Computed values

## H2O/IrSi(011), Si-terminated, axes b < a < c
detailed balance with unit sticking on r2SCAN+rVV10//rev-vdW-DF2 results
remark: the same calculation in rev-vdW-DF2 missed its lab check on binding energies
log10 of the rate constant for desorption in s⁻¹ at 200 °C: 6.5
log10 of the rate constant for desorption in s⁻¹ at 300 °C: 8.0
log10 of the rate constant for desorption in s⁻¹ at 400 °C: 9.0

## O2 adsorbed on Mo/Si-terminated tetragonal MoSi2(110)
detailed balance with unit sticking on RPBE//rev-vdW-DF2 results
remark: the same calculation in rev-vdW-DF2 missed its lab check on binding energies; some starts fell apart, so it may be short-lived
log10 of the rate constant for desorption in s⁻¹ at 200 °C: -5.0
log10 of the rate constant for desorption in s⁻¹ at 300 °C: -1.3
log10 of the rate constant for desorption in s⁻¹ at 400 °C: 1.4

## CH2CHCHCH2 adsorbed on Ir(211)
detailed balance with unit sticking on RPBE//rev-vdW-DF2 results
remark: the same calculation in rev-vdW-DF2 missed its lab check on binding energies
log10 of the rate constant for desorption in s⁻¹ at 200 °C: -5.3
log10 of the rate constant for desorption in s⁻¹ at 300 °C: -1.3
log10 of the rate constant for desorption in s⁻¹ at 400 °C: 1.6

## NH3 adsorbate on Ru(10-15)
detailed balance with unit sticking on rev-vdW-DF2 results
remark: this method missed its lab check on binding energies
log10 of the rate constant for desorption in s⁻¹ at 200 °C: 1.7
log10 of the rate constant for desorption in s⁻¹ at 300 °C: 4.0
log10 of the rate constant for desorption in s⁻¹ at 400 °C: 5.6